With r2SCAN+rVV10, we obtain for non-crystalline HfO₂-Al₂O₃-SiO₂ (molar ratio 80.9:9.3:9.8) (remark: a learned potential made the glass) an electronic dielectric constant of 3.98 and a static dielectric constant of 16.1.
Calculations on amorphous Sn71Ga29 oxide with r2SCAN+rVV10 (remark: a learned potential made the glass) yield an electronic dielectric constant of 4.14 and a static dielectric constant of 14.1.
With r2SCAN+rVV10, we obtain for non-crystalline Si₀.₄₂N₀.₃₅H₀.₂₃ (ρ = 2.465 g/cm³) (remark: a learned potential made the glass) an electronic dielectric constant of 5.39 and a static dielectric constant of 8.81.
With r2SCAN+rVV10, we obtain for amorphous In19Sb19Ge13Se49 (remark: a learned potential made the glass) an electronic dielectric constant of 13.1 and a static dielectric constant of 26.3.
Calculations on non-crystalline Se₅₉Si₄₁ with r2SCAN+rVV10 (remark: a learned potential made the glass) yield an electronic dielectric constant of 5.39 and a static dielectric constant of 7.01.
Calculations on amorphous Ge27Se50S23 with r2SCAN+rVV10 (remark: a learned potential made the glass) yield an electronic dielectric constant of 5.41 and a static dielectric constant of 6.96.
Calculations on non-crystalline SnO₂-ZnO-WO₃ (molar ratio 45:40:15) with r2SCAN+rVV10 (remark: a learned potential made the glass) yield an electronic dielectric constant of 4.22 and a static dielectric constant of 17.2.
With r2SCAN+rVV10, we obtain for amorphous Al70Si25Zr5 oxide (remark: a learned potential made the glass) an electronic dielectric constant of 2.69 and a static dielectric constant of 6.83.